PBEsol ΔSCF on r2SCAN+rVV10 geometries predicts that a C atom (in C7H12HfNS; bonded to H, 2 C and Hf; one of 5 alike) of the adsorbed product of the step O-Hf(C5H5)(NMe2)2* + H2S → O-Hf(C5H5)(NMe2)(SH)* + HNMe2 (earlier: HfCp(NMe2)3 binds at O-H and loses NMe2 as HNMe2) on (101) surface of α-cristobalite SiO2 with a single-silanol density of 4.9 nm⁻² (surface coverage 0.61 nm⁻²) (remark: its lab check passed, but had no case like this; the product may have lower forms) has a C 1s core-level binding energy (CLBE, from the surface's pre-adsorption vacuum level, aligned to one measured peak) of 290.39 eV.
rev-vdW-DF2 predicts that CO overlayer on Ni(111) (simulation cell of 0.85 nm² in the surface plane) has a work function at an adsorbate density of 1.2 nm⁻² of 5.69 eV, a Bader net charge per adsorbed species (mean) at 1.2/nm² of -0.38 e, a work function at an adsorbate density of 4.7 nm⁻² of 6.49 eV, a Bader net charge per adsorbed species (mean) at 4.7/nm² of -0.35 e, a work function at an adsorbate density of 7.1 nm⁻² of 6.81 eV and a Bader net charge per adsorbed species (mean) at 7.1/nm² of -0.32 e.